Computed values

Compound, Symmetry, Case, Theory, Remark, Formation enthalpy [eV]
Sn3Ge3Se2Te4, P1, "neutral interstitial hydrogen atom, 24 atoms per supercell, pure elements as reference", LDA, doubtful: it includes the strain energy of another functional's geometry, 0.87
Al4Ni5Zr, P4/mmm, "neutral vacancy on the nickel sublattice (site 3 of 3), 40 atoms per supercell, pure elements as reference", PET-OMat-S (machine-learned potential), -, 1.28